First-principles data

1. bismuth chromium oxide Bi₂Cr₅O₁₈ (C2, No. 5), (001) slab: HSE06, as a correction to r²SCAN+rVV10 ionisation energy by HSE06 9.55 eV, electron affinity by HSE06 at the most stable face 6.79 eV
2. indium gallium arsenide InGa₇As₈ (F-43m, No. 216), (110) slab: HSE06, as a correction to r²SCAN+rVV10 ionisation energy by HSE06 5.25 eV, electron affinity by HSE06 4.12 eV
3. palmierite-type Sr₃(PO₄)₂, (0001) slab, against: SiC: HSE06, as a correction to r²SCAN ionisation energy by HSE06 5.35 eV, electron affinity by HSE06 -2.05 eV
4. Ge₄TeSe₃ (R3m, No. 160), (11-20) slab: HSE06, as a correction to r²SCAN+rVV10 ionisation energy by HSE06 4.49 eV, electron affinity by HSE06 at the most stable face 4.13 eV
5. copper hafnium chloride Cu₂HfCl₆ (R-3, No. 148), (0001) slab: HSE06, with the vacuum from r²SCAN+rVV10 ionisation energy by HSE06 7.03 eV, electron affinity by HSE06 at the most stable face 3.47 eV
6. nickel vanadium molybdenum oxide Ni₂V₄MoO₁₅ (C2/m, No. 12), (001) slab: HSE06, as a correction to r²SCAN+rVV10 ionisation energy by HSE06 9.75 eV
7. tungsten rhenium oxide W₅Re₂O₂₂ (P-1, No. 2), (001) slab: HSE06, as a correction to r²SCAN+U+rVV10 ionisation energy by HSE06 9.74 eV, electron affinity by HSE06 at the most stable face 7.24 eV
8. Cd₃(SH)S₂Cl (C2/c, No. 15), (001) slab: HSE06, as a correction to r²SCAN (remark: about 1.0 eV less on a face of like energy) ionisation energy by HSE06 7.76 eV, electron affinity by HSE06 4.97 eV
9. HfGe2O6 (C2/c), (100) surface: HSE06, as a correction to r²SCAN+rVV10 (remark: about 0.7 eV less on a face of like energy) ionisation energy by HSE06 9.19 eV, electron affinity by HSE06 3.26 eV
10. silver niobium fluoride AgNb₃F₁₈ (R-3, No. 148), (0001) slab: HSE06, as a correction to r²SCAN+rVV10 ionisation energy by HSE06 11.39 eV, electron affinity by HSE06 at the most stable face 8.46 eV
11. Sr4La2Bi2Mg3NiTa4O24 (P-1), (1-11) surface, against: InP: HSE06, as a correction to r²SCAN (remark: from the mean of two faces 1.3 eV apart; about 1.0 eV less on a face of like energy) ionisation energy by HSE06 5.85 eV, electron affinity by HSE06 1.13 eV
12. Cs₂Cu₂TiGeO₆ (P2/c, No. 13), (010) slab: HSE06, as a correction to r²SCAN+rVV10 ionisation energy by HSE06 2.58 eV, electron affinity by HSE06 at the most stable face 0.01 eV
13. Al₂Ge₂TeO₁₀ (P4₂/mnm, No. 136), (100) slab: HSE06, as a correction to r²SCAN+rVV10 ionisation energy by HSE06 9.64 eV, electron affinity by HSE06 5.89 eV
14. potassium lithium niobium sulfide KLi₂NbS₄ (I-42m, No. 121), (101) slab, against: InP: HSE06, as a correction to r²SCAN+rVV10 (remark: about 1.5 eV more on a face of like energy) ionisation energy by HSE06 5.62 eV, electron affinity by HSE06 2.60 eV
15. indium aluminum fluoride InAlF₆ (R-3, No. 148), (01-12) slab: HSE06, as a correction to r²SCAN+rVV10 (remark: about 0.5 eV less on a face of like energy) ionisation energy by HSE06 12.41 eV, electron affinity by HSE06 at the most stable face 4.66 eV
16. LaTaO4 (P2/c), (010) surface, against: GaN: HSE06, as a correction to r²SCAN ionisation energy by HSE06 7.89 eV, electron affinity by HSE06 2.32 eV